Calculated properties

Li3ScTiV3Co5Ge5 (Cm) was studied in r2SCAN+rVV10, where its shear modulus μ equals 100 GPa and its Young's modulus (Y) equals 248 GPa.